Computed values

Crystal  Case  Method  Result
layered hexagonal (held flat) GaN with Zn on 16.7% of the cation sites and Ti on 16.7% of the cation sites  clamped to the wurtzite phase's (0001) plane at -2% biaxial strain, one quasi-random Ga32Zn8Ti8N48 cell  r2SCAN+rVV10  effective coordination number of Ga 3.1; average bond length of Ga 1.828 Å; effective coordination number of Zn 3.0; average bond length of Zn 1.882 Å; effective coordination number of Ti 3.6; average bond length of Ti 1.881 Å
Mg+Ta co-substituted GaN in the zinc blende structure (cation site fractions: Mg 4.17%, Ta 2.08%)  fully relaxed, single Ga₄₅Mg₂TaN₄₈ SQS  r2SCAN+rVV10  effective coordination number of Ga 4.0; average bond length of Ga 1.945 Å; effective coordination number of Ta 4.0; average bond length of Ta 1.944 Å; effective coordination number of Mg 4.0; average bond length of Mg 2.033 Å